Computed values

With PBE0-D3(BJ), we obtain for the gas-phase reaction [InF]2 → 2 InF a ΔH_298K of dissociation of 128.9 kJ/mol and an entropy of reaction at 298 K and 1 bar of 136 J/(mol K). With RPBE//PBE0-D3(BJ), we obtain for the gas-phase reaction W2Br10 → 2 WBr5 (remark: not checked against measurements; spin-orbit coupling is treated only roughly; a ground state's spin is unsure) a dissociation enthalpy (T = 298 K) of -27.4 kJ/mol. With PBE0-D3(BJ), we obtain for the gas-phase reaction [V(NH2)4]2 → 2 V(NH2)4 (remark: not checked against measurements; a ground state's spin is unsure) a ΔH_298K of dissociation of 73.6 kJ/mol and an entropy of reaction at 298 K and 1 bar of 201 J/(mol K). With r²SCAN-D4//PBE0-D3(BJ), we obtain for the gas-phase reaction [Ga(OMe)3]2 → 2 Ga(OMe)3 (remark: not checked against measurements) a ΔH_298K of dissociation of 204.1 kJ/mol. With ωB97M-V//PBE0-D3(BJ), we obtain for the gas-phase reaction [Mg(NCO)2]2 → 2 Mg(NCO)2 (remark: not checked against measurements) a ΔH_298K of dissociation of 203.4 kJ/mol, a Gibbs free energy change of the reaction at 298 K and 1 bar of 157 kJ/mol, a Gibbs free energy change of the reaction at 500 K and 1 bar of 125 kJ/mol and a Gibbs free energy change of the reaction at 700 K and 1 bar of 94 kJ/mol. Calculations on the gas-phase reaction [WF5]2 → 2 WF5 with CCSD(T)//PBE0-D3(BJ) (remark: not checked against measurements; a ground state's spin is unsure) yield a ΔH_298K of dissociation of 156.4 kJ/mol. With ωB97M(2)//PBE0-D3(BJ), we obtain for the gas-phase reaction [Zn(NCO)2]2 → 2 Zn(NCO)2 (remark: not checked against measurements) a ΔH_298K of dissociation of 119.8 kJ/mol. Calculations on the gas-phase reaction [ZnPh2]2 → 2 ZnPh2 with PBE0-D3(BJ) (remark: not checked against measurements; the dimer is a loose pair) yield a ΔH_298K of dissociation of 54.9 kJ/mol and an entropy of reaction at 298 K and 1 bar of 183 J/(mol K). Calculations on the gas-phase reaction [In(SH)3]2 → 2 In(SH)3 with CCSD(T)//PBE0-D3(BJ) (remark: not checked against measurements) yield a ΔH_298K of dissociation of 114.4 kJ/mol. Calculations on the gas-phase reaction [Ti(SH)4]2 → 2 Ti(SH)4 with PBE0-D3(BJ) (remark: not checked against measurements) yield a ΔH_298K of dissociation of 102.9 kJ/mol and an entropy of reaction at 298 K and 1 bar of 228 J/(mol K). With ωB97M(2)//PBE0-D3(BJ), we obtain for the gas-phase reaction [CdMe2]2 → 2 CdMe2 (remark: not checked against measurements; the dimer is a loose pair) a ΔH_298K of dissociation of 9.4 kJ/mol. With ωB97M(2)//PBE0-D3(BJ), we obtain for the gas-phase reaction Al2I6 → 2 AlI3 (remark: not checked against measurements) a dissociation enthalpy (T = 298 K) of 101.2 kJ/mol. Calculations on the gas-phase reaction Co2(CO)8 → 2 Co(CO)4 with rev-vdW-DF2//PBE0-D3(BJ) (remark: not checked against measurements) yield a dissociation enthalpy (T = 298 K) of 146.6 kJ/mol. With r²SCAN-D4//PBE0-D3(BJ), we obtain for the gas-phase reaction [Ag(iPr-amd)]2 → 2 Ag(iPr-amd) (iPr-amd: N,N'-diisopropylacetamidinato) (remark: not checked against measurements) a ΔH_298K of dissociation of 333.8 kJ/mol. Calculations on the gas-phase reaction Mo2Cl8 → 2 MoCl4 with r²SCAN+rVV10//PBE0-D3(BJ) (remark: not checked against measurements; a ground state's spin is unsure) yield a dissociation enthalpy (T = 298 K) of 44.7 kJ/mol. With ωB97M(2)//PBE0-D3(BJ), we obtain for the gas-phase reaction [MoEt4]2 → 2 MoEt4 (remark: not checked against measurements; a ground state's spin is unsure; the dimer is a loose pair) a ΔH_298K of dissociation of 19.7 kJ/mol.